Computed values

- (2,4-dimethylpentadienyl)(ethylcyclopentadienyl)ruthenium adsorbed on bare Co(0001), molecular adsorption, coverage 0.68 nm⁻²: vdW-DF2 (remark: partly dissociated, with a bond stretched by over 18%; at best metastable, as a reacted form is lower in r2SCAN+rVV10) closest bonding distance of adsorbate Ru to surface Co 2.62 angstrom